perovskite-type SrTiO3 in which lanthanum replaces 1 of the strontium atoms and aluminum replaces 1 of the titanium atoms in 4 formula units, lowest-energy site configuration examined, film of (001) orientation biaxially strained to +2%, P1 space group, pseudocubic axes with b ≥ a, single domain at 0 K with the lattice held fixed / DFT (LDA) (remark: the same calculation in r2SCAN+rVV10 missed its lab check; functionals disagree on how polar it is; for one orientation of the dopants; the cell is polar, so this may be a frozen ferroelectric's response; its symmetry isn't settled; r2SCAN+rVV10 missed a lab check of how strain shifts anatase's soft mode; omits the quantum motion that keeps real SrTiO3 non-polar) / polarization induced by 1 MV/cm (normal to the film, in the softer sense) 4.48 μC/cm² / energy density stored at 1 MV/cm (normal to the film, in the softer sense) 1.95 J/cm³
Al-substituted rutile TiO2 (8-f.u. supercell, 2 Al_Ti, 1 oxygen vacancy), most energetically favorable configuration examined, (110) film with +1% biaxial misfit strain, symmetry Cm, ideal rutile parent-cell axes a ≤ b, constant-strain monodomain response at 0 K / r²SCAN+rVV10 with PBEsol's Born charges and ε∞ (remark: this method missed its lab check; r2SCAN+rVV10 missed a lab check of how strain shifts anatase's soft mode; undoped rutile TiO2 comes out much too soft) / polarization induced by 1 MV/cm (normal to the film, in the softer sense) 3.39 μC/cm² / energy density stored at 1 MV/cm (normal to the film, in the softer sense) 1.77 J/cm³
perovskite polymorph of SrTiO3, (110) film at 0% biaxial strain, space group Cm, pseudocubic axes a ≤ b, single domain at 0 K and fixed strain / DFT (LDA) (remark: the same calculation in r2SCAN+rVV10 missed its lab check; functionals disagree on how polar it is; the cell is polar, so this may be a frozen ferroelectric's response; its symmetry isn't settled; r2SCAN+rVV10 missed a lab check of how strain shifts anatase's soft mode; omits the quantum motion that keeps real SrTiO3 non-polar) / polarization induced by 1 MV/cm (normal to the film, in the softer sense) 21.10 μC/cm² / energy density stored at 1 MV/cm (normal to the film, in the softer sense) 7.86 J/cm³
perovskite SrTiO3 with 1 Ba for Sr in 4 formula units, (111) film at +2% biaxial strain, space group Pm, pseudocubic axes a ≤ b ≤ c, single domain at 0 K and fixed strain / DFT (LDA) (remark: the same calculation in r2SCAN+rVV10 missed its lab check; for one orientation of the dopants; seems to include a switch that may be irreversible; the cell is polar, so this may be a frozen ferroelectric's response; its symmetry isn't settled; r2SCAN+rVV10 missed a lab check of how strain shifts anatase's soft mode; omits the quantum motion that keeps real SrTiO3 non-polar) / polarization induced by 1 MV/cm (normal to the film, in the softer sense) 38.40 μC/cm² / energy density stored at 1 MV/cm (normal to the film, in the softer sense) 17.84 J/cm³
rutile-type TiO2 with 1 Si substituted for Ti per 8 formula units, (101)-oriented film, in-plane lattice fixed to that of MoO2, space group P1, axes as in undistorted rutile, single-domain state at 0 K, strain held fixed / DFT (LDA) (remark: the same calculation in r2SCAN+rVV10 missed its lab check; the cell is polar, so this may be a frozen ferroelectric's response; r2SCAN+rVV10 missed a lab check of how strain shifts anatase's soft mode; undoped rutile TiO2 comes out much too soft) / polarization induced by 1 MV/cm (normal to the film, in the softer sense) 5.42 μC/cm² / energy density stored at 1 MV/cm (normal to the film, in the softer sense) 2.72 J/cm³
perovskite polymorph of CaTiO3, (001) film at -1% biaxial strain, space group Pm, pseudocubic axes a ≤ b, single domain at 0 K and fixed strain / DFT-PBEsol (remark: the same calculation in r2SCAN+rVV10 missed its lab check; functionals disagree on whether it's polar; seems to include a switch that may be irreversible; the cell is polar, so this may be a frozen ferroelectric's response; r2SCAN+rVV10 missed a lab check of how strain shifts anatase's soft mode; r2SCAN+rVV10 overestimates undoped CaTiO3's permittivity) / polarization induced by 1 MV/cm (normal to the film, in the softer sense) 37.90 μC/cm² / energy density stored at 1 MV/cm (normal to the film, in the softer sense) 3.34 J/cm³